CdScAu2Si2 [P-6m2] by HSE06 => N(E) within ~0.2 eV of EF 0.264 states/eV per atom, polycrystalline shear modulus in the Voigt-Reuss-Hill approximation 48.57 GPa, polycrystalline Young's modulus (Hill) 126.5 GPa, elastic stiffness coefficient c11 200.9 GPa, elastic stiffness coefficient c12 94.59 GPa, elastic stiffness coefficient c13 69.10 GPa
Pt2InZn [Pmmm] by HSEsol+SOC => N(E) within ~0.2 eV of EF 0.181 states/eV per atom
ErPtBi [F-43m], on the lattice of ErPtSb by HSE06 (remark: doubtful: the run may have ended in a false, metastable or unconverged electronic or spin state) => N(E) within ~0.2 eV of EF 2.232 states/eV per atom, spin polarization near EF -97.06 %, largest atomic spin magnetic moment 2.898 μB
T′-La2CuO4, (100) plane strained biaxially by -2.25% by MS1 => N(E) within ~0.2 eV of EF 0.106 states/eV per atom, total energy per atom referenced to zero strain 9.916 meV/atom, mean in-plane stress σ∥ (positive = tensile) -5.070 GPa
RhCo3Pt2 [P2/m] by TASK => N(E) within ~0.2 eV of EF 0.997 states/eV per atom, spin polarization near EF -72.79 %, largest atomic spin magnetic moment 2.215 μB
Ti3SbGa2N2 [P3m1] by SG4 => N(E) within ~0.2 eV of EF 0.528 states/eV per atom
La2AuO2 [I4/mmm] by OFR2 => N(E) within ~0.2 eV of EF 0.319 states/eV per atom
Si3CGe2 [I-4m2], uniaxial [110] strain of -1.2% by BLYP => N(E) within ~0.2 eV of EF 0.050 states/eV per atom, total energy per atom referenced to zero strain 1.107 meV/atom, longitudinal stress in uniaxial tension (+) or compression (−) -1.571 GPa
MnGa [P213], lattice parameters set to MnSi values by PBEsol => N(E) within ~0.2 eV of EF 0.833 states/eV per atom, spin polarization near EF -2.60 %, largest atomic spin magnetic moment 1.413 μB
Ti4Pt [R-3m] by r2SCAN => N(E) within ~0.2 eV of EF 1.240 states/eV per atom, Drude plasma energy ħω_p averaged over directions 3.653 eV, ωp (basal plane) 3.901 eV, ρ0λ averaged over transport directions 10.63 10⁻¹⁶ Ω m², ρλ perpendicular to the c-axis 8.996 10⁻¹⁶ Ω m², ρ0λ along c 16.72 10⁻¹⁶ Ω m²
Ag5In [R32] by r2SCAN => N(E) within ~0.2 eV of EF 0.250 states/eV per atom, Drude plasma energy ħω_p averaged over directions 7.248 eV, ωp (basal plane) 7.083 eV, Drude ħω_p (c-axis component) 7.566 eV, ρ0λ averaged over transport directions 11.97 10⁻¹⁶ Ω m², ρλ perpendicular to the c-axis 12.24 10⁻¹⁶ Ω m²
Y3Ru2Ga [P4/mmm] by r2SCAN => N(E) within ~0.2 eV of EF 0.483 states/eV per atom, Drude plasma energy ħω_p averaged over directions 5.282 eV, ωp (basal plane) 5.741 eV, Drude ħω_p (c-axis component) 4.217 eV, ρ0λ averaged over transport directions 11.91 10⁻¹⁶ Ω m², ρλ perpendicular to the c-axis 10.06 10⁻¹⁶ Ω m²
gray As [R-3m], uniaxial [11-20] strain of -3% by LDA => N(E) within ~0.2 eV of EF 0.084 states/eV per atom, total energy per atom referenced to zero strain 6.535 meV/atom, longitudinal stress in uniaxial tension (+) or compression (−) -3.148 GPa
Hf2WPt [Fm-3m] by rMS-RPBEl => N(E) within ~0.2 eV of EF 0.264 states/eV per atom, average band velocity magnitude at EF 4.309 10⁵ m/s
HfGe [Cmcm] by r2SCAN => N(E) within ~0.2 eV of EF 0.325 states/eV per atom
WRuIrRh [Pmmm], lattice parameters set to WRuIrCo values by WC => N(E) within ~0.2 eV of EF 0.447 states/eV per atom, average band velocity magnitude at EF 5.937 10⁵ m/s
Zr4InC2Se [P-6m2] by WC => N(E) within ~0.2 eV of EF 0.219 states/eV per atom
MgAu2ZnAl [P3m1] by r2SCAN+SOC => N(E) within ~0.2 eV of EF 0.236 states/eV per atom
WAlO4 [Cmmm], (001) plane strained biaxially by -1% by LDA => N(E) within ~0.2 eV of EF 0.219 states/eV per atom, total energy per atom referenced to zero strain 3.562 meV/atom, mean in-plane stress σ∥ (positive = tensile) -5.537 GPa
Ta5Fe [P4/mmm] by r2SCAN+SOC => N(E) within ~0.2 eV of EF 0.872 states/eV per atom, largest atomic spin magnetic moment 1.738 μB, maximum absolute site-resolved orbital moment m_orb 0.065 μB
TiTaCu2 [P-6m2] by r2SCAN => N(E) within ~0.2 eV of EF 0.986 states/eV per atom, Drude plasma energy ħω_p averaged over directions 4.494 eV, ωp (basal plane) 4.319 eV, Drude ħω_p (c-axis component) 4.824 eV, ρ0λ averaged over transport directions 9.342 10⁻¹⁶ Ω m², ρλ perpendicular to the c-axis 9.762 10⁻¹⁶ Ω m²
LaCd2 [P6/mmm] by BEEF-vdW => N(E) within ~0.2 eV of EF 0.802 states/eV per atom, average band velocity magnitude at EF 4.570 10⁵ m/s
TaPdCu [P-6m2] by LDA => N(E) within ~0.2 eV of EF 0.662 states/eV per atom, average band velocity magnitude at EF 4.852 10⁵ m/s
Ti2Mg [Cmcm] by r2SCAN => N(E) within ~0.2 eV of EF 1.034 states/eV per atom
MnNiSi4 [P4/mmm] by HSE06 => N(E) within ~0.2 eV of EF 0.239 states/eV per atom
Ca2Rh3As [R-3m], (0001) plane strained biaxially by -1% by PBEsol => N(E) within ~0.2 eV of EF 0.518 states/eV per atom, total energy per atom referenced to zero strain 2.461 meV/atom, mean in-plane stress σ∥ (positive = tensile) -2.401 GPa
Ti3Ir2NiAl3 [P-62m], (0001) plane strained biaxially by +4.5%, remaining dimensions unchanged by r2SCAN => N(E) within ~0.2 eV of EF 0.314 states/eV per atom, total energy per atom referenced to zero strain 74.03 meV/atom, mean in-plane stress σ∥ (positive = tensile) 16.07 GPa
In3AlN3Sb [Cm] by rev-vdW-DF2 => N(E) within ~0.2 eV of EF 0.054 states/eV per atom
ordered Sn0.5Ge2.5Nb2 [R3m] by r2SCAN => N(E) within ~0.2 eV of EF 0.778 states/eV per atom
V3C2N [Immm], (001) plane strained biaxially by +1% by HSE06 => N(E) within ~0.2 eV of EF 0.429 states/eV per atom
CaSnZnSb2 [Cmc21] by HSE03 => N(E) within ~0.2 eV of EF 0.090 states/eV per atom
Mn6N [P-31m], (0001) plane strained biaxially by +0.8% by HSE06 => N(E) within ~0.2 eV of EF 0.607 states/eV per atom, total energy per atom referenced to zero strain 1.498 meV/atom, mean in-plane stress σ∥ (positive = tensile) 3.471 GPa